Simulation summary

* Pr-doped monoclinic Hf0.5Zr0.5O2 (P21/c) with Pr on 18.8% of cation sites and charge-compensating vacancies on 4.69% of O sites, zero stress, one Hf13Zr13Pr6O61 special quasirandom structure (SQS): r²SCAN+rVV10 (remark: the monoclinic phase is strongly distorted) effective coordination of O atoms 3.2, mean interatomic distance from O to its bonded neighbors 2.149 angstrom
* antipolar o-HfO2 (Pbca) with 6.25% of cation sites occupied by Ba and 6.25% by Mo, zero stress, one Hf28Ba2Mo2O64 special quasirandom structure (SQS): r²SCAN+rVV10 effective coordination of O atoms 3.2, mean interatomic distance from O to its bonded neighbors 2.118 angstrom
* antipolar o-HfO2 (Pbca) with 6.25% of cation sites occupied by Sr and 6.25% by W, zero stress, one Hf28Sr2W2O64 special quasirandom structure (SQS): r²SCAN+rVV10 effective coordination of O atoms 3.3, mean interatomic distance from O to its bonded neighbors 2.119 angstrom
* t-Hf0.75Zr0.25O2:Ca (P42/nmc) with 6.25% Ca on the cation sublattice and 3.12% charge-compensating V_O on the O sublattice, zero stress, one Hf23Zr7Ca2O62 special quasirandom structure (SQS): r²SCAN+rVV10 (remark: the tetragonal cell is distorted, and is tetragonal only on average) effective coordination of O atoms 3.4, mean interatomic distance from O to its bonded neighbors 2.145 angstrom
* polar orthorhombic (Pca21) Hf0.25Zr0.75O2 with Ba on 3.12% of the cation sites and compensating vacancies on 1.56% of the O sites, stress-free, one quasi-random Zr24Hf7BaO63 cell: r²SCAN+rVV10 effective coordination of O atoms 3.3, mean interatomic distance from O to its bonded neighbors 2.140 angstrom
* layered hexagonal (held flat) ZnO with Na on 16.7% of the cation sites and Y on 16.7% of the cation sites, stress-free, one quasi-random Zn32Na8Y8O48 cell: r²SCAN+rVV10 effective coordination of O atoms 4.1, mean interatomic distance from O to its bonded neighbors 2.081 angstrom
* yttrium and tungsten co-doped o-HfO2 (Pbcn), dopant contents 12.5% Y and 6.25% W of cation sites, zero stress, one Hf26Y4W2O64 special quasirandom structure (SQS): r²SCAN+rVV10 effective coordination of O atoms 2.7, mean interatomic distance from O to its bonded neighbors 2.067 angstrom
* Sc-doped Pbcn Hf0.75Zr0.25O2 (6.25 cat.% Sc) with compensating O vacancies on 1.56% of O sites, zero stress, one Hf23Zr7Sc2O63 special quasirandom structure (SQS): r²SCAN+rVV10 effective coordination of O atoms 2.9, mean interatomic distance from O to its bonded neighbors 2.082 angstrom